Computed values

## Sc2TlC (space group R-3m), spin-orbit: if heavy
the Boltzmann equation for a metal (r2SCAN, scaled by Ziman's formula, with PBEsol's spin-orbit correction) results
phonon contribution to the resistivity at 77 K from Ziman's formula with the r2SCAN functional and any spin-orbit coupling (SOC) correction: 2.87 micro-ohm cm